Simulation summary

crystal; symmetry; method; remark; alloy formation enthalpy from the Cmmm parent compounds Ti5W and Hf5W [meV/atom]
Hf3Ti2W; Cmmm; WC; doubtful: the cell and its end members may not have kept one structure; 39.80